Simulation summary

[MS2] Ti2PbBaO6 (space group P4mm), superlattice with a 1 + 1 repeat (remark: doubtful): strong-absorption edge at α = 10 × 10⁴ cm⁻¹ = 2.937 eV, R(589 nm) = 23.45 %, 589 nm refractive index = 2.878, extinction coefficient at 589 nm = 0.000, 193 nm refractive index = 2.094, extinction coefficient at 193 nm = 1.805
[PBEsol] Ni6VTa (space group Pmm2), superlattice with a 1 + 1 repeat: V/N = 11.4 Å³ per atom
[TASK] Mg2SrGe2 (space group I4/mmm): theoretical band gap = 0.00 eV
[HSE06] AlY3Mg2 (space group P-3m1) (remark: doubtful: it includes the strain energy of another functional's geometry): enthalpy of formation = -0.29 eV/atom
[HSE06] Cr3Si (space group Pm-3n) (remark: doubtful: it includes the strain energy of another functional's geometry): enthalpy of formation = 0.47 eV/atom; vs experiment: formation enthalpy -140 kJ/mol, or -0.36 eV/atom (298 K)
[MACE-MPA-0 (machine-learned potential)] SnCu2MgSe2S2 (space group P2), superlattice with a 1 + 1 repeat: enthalpy of formation = -0.56 eV/atom
[PBEsol+DMFT] RhIr4 (space group I4/m): largest local d moment surviving at long times in the paramagnet = 0.093 μB, largest instantaneous d-shell magnetic moment = 1.282 μB, quasiparticle mass enhancement factor m*/m_b = 1.038
[MS-B86bl] TiBrClI2 (space group Cmmm), superlattice with a 1 + 1 repeat (remark: doubtful: it includes the strain energy of another functional's geometry): enthalpy of formation = -0.95 eV/atom
[PET-OMat-S (machine-learned potential)] Ir4CoPtNi2 (space group P-4m2), 1 + 1 superlattice: V/N = 13.3 Å³ per atom
[r²SCAN+D4] Ga2Mg2S5, two-dimensional structure, bilayer, 0° twist, S over deeper-lying S: conduction band minimum below the vacuum level = 3.89 eV
[optB88-vdW] Rb2Zn2AsP (space group P-6m2), 1 + 1 superlattice: shear sound speed (polycrystalline) = 2.427 km s⁻¹, Debye temperature (elastic) = 263.4 K
[PBEsol] MnCoFe6Pd2Ni2 (space group Pm), 1 + 1 superlattice (remark: doubtful): mean interatomic distance between manganese and its 12 nearest neighbouring atoms = 2.528 Å, mean interatomic distance between cobalt and its 12 nearest neighbouring atoms = 2.526 Å
[r²SCAN+SOC] SnGaAu2Ba2 (space group Pmc21), superlattice with a 1 + 1 repeat: average DOS within approximately ±0.4 eV of the Fermi level = 0.551 states/eV per atom
[PBEsol] CuPdPtCo2Si (space group P-4m2), superlattice with a 4 + 4 repeat: net magnetic moment μ = 0.41 Bohr magnetons per atom
[PBEsol] Mg2PbSnSe2Te2 (space group P3m1), superlattice with a 2 + 2 repeat: enthalpy of formation = -0.62 eV/atom
[PBEsol] Mg2ZnTi (space group P4/mmm): average DOS within approximately ±0.4 eV of the Fermi level = 0.833 states/eV per atom